Simulation summary

With r2SCAN+U, we obtain for AgCu3Mn4O12 in Im-3 an Im ε_inter at ħω = 0.5 eV of 1.1, an Im ε_inter at ħω = 0.75 eV of 3.0, an Im ε_inter at ħω = 1 eV of 3.9, an Im ε_inter at ħω = 1.25 eV of 3.5, an Im ε_inter at ħω = 1.5 eV of 5.9 and an Im ε_inter at ħω = 2 eV of 4.5.

With HSE06, we obtain for ScPuI4 in P2/m a calculated smallest valence-to-conduction band separation at the same k-point of 0.55 eV.

Calculations on Sc2AgIn in Fm-3m with r2SCAN yield a perceptual lightness L* of 73, an a* of 1, a CIELAB b* (+ yellow, − blue) of 7 and a C* value in CIELAB color space of 7.

With r2SCAN shifted to the HSE06 gap, we obtain for NaTaSb2O8 in Cmmm a direct absorption edge (α = 1 μm⁻¹) of 4.10 eV, a calculated absorption onset relative to the band gap of 0.66 eV, a direct absorption edge (α = 10 μm⁻¹) of 5.05 eV, a direct absorption coefficient at 589 nm of 0.00 per μm and a limiting efficiency of a 0.5-micrometre-thick solar cell based on the direct absorption spectrum of 0.1 %.

With r2SCAN, we obtain for Co4NiIr3 in C2/m an elastic constant C46 of -10.7 GPa.

Calculations on KInP2S7 in C2 with r2SCAN yield a mean Bader atomic volume of potassium of 24.2 Å³, a mean Bader atomic volume of indium of 15.3 Å³, a mean Bader atomic volume of phosphorus of 10.3 Å³ and a mean Bader atomic volume of sulfur of 31.4 Å³.

With r2SCAN+U, we obtain for NiCr2O4 in Ima2 an electron DOS effective mass of 12 m₀, an effective DOS Nc (T = 300 K) of 1e+21 cm⁻³, a separation between the lowest conduction band and the next one of the same spin of 0.00 eV, an effective mass of holes of 3.0 m₀, a DOS effective mass m*_DOS (holes) of 4.9 m₀ and a NV (300 K) of 2.7e+20 cm⁻³.

Calculations on MgWRu2 in Fm-3m with r2SCAN yield a heat of formation of -0.18 eV/atom.